Calculated properties

With GGA-PBE, we obtain for HfBe5 (P6/mmm) a formation energy from the elements of -0.23 eV/atom. Calculations on La3NdFe4O12 (Pm) with r2SCAN+U yield a formation energy from the elements of -2.84 eV/atom. With r2SCAN+U, we obtain for orthorhombic NiTeO₃·H₂O (Pmn2₁) a crystal density of 4.10 g cm⁻³ and an energy above the convex hull of competing phases of 16 meV atom⁻¹. With HSE06 hybrid DFT, we obtain for monoclinic Cs₂Be₂O₃ (P2₁/c) a theoretical minimum direct band gap of 4.88 eV. Calculations on rhombohedral UO₂F₂ (R-3m) with r2SCAN meta-GGA yield a total magnetic moment per atom of 0.00 μB per atom. Calculations on Li4CuSeO6 (C2/m) with r2SCAN meta-GGA yield a maximum on-site magnetic moment of 0.63 μB, a magnetic polarization J of 0.00 T and an energy of the lowest non-ferromagnetic order relative to the ferromagnetic state of -26 meV per magnetic atom. Calculations on Cs3Cu2AuSb2 (C2/m) with r2SCAN meta-GGA yield a total magnetic moment per atom of 0.00 μB per atom. With a test of r2SCAN+U's magnetic order (no splitting calculated), we obtain for zincblende CoO an average altermagnetic splitting ⟨ΔE⟩ from HSE06 of 0.000 eV.